We ran HSE06 hybrid DFT on Mg on Ge's site in cristobalite-like GeSe2 (space group I-42d) and found that its nearest-neighbour Mg–Se distance, charge state 0 is 2.45 Å, its Mg off-site displacement, q = 0 is 1.60 Å, its nearest-neighbour Mg–Se distance, charge state -2 is 2.53 Å and its Mg off-site displacement, q = -2 is 0.02 Å.
When the point defect Mg_i in α-GeSe is calculated with r2SCAN+rVV10 (remark: the guest may have taken a host atom's site; this charge state isn't settled), the nearest-neighbour Mg–Se distance, charge state 0 is 2.46 Å.
We ran r2SCAN+rVV10 on interstitial Mg in monoclinic As2Se3 (space group P21/c) and found that its nearest-neighbour Mg–Se distance, charge state +2 is 2.65 Å, its nearest-neighbour Mg–Se distance, charge state +1 is 2.66 Å and its nearest-neighbour Mg–Se distance, charge state 0 is 2.57 Å.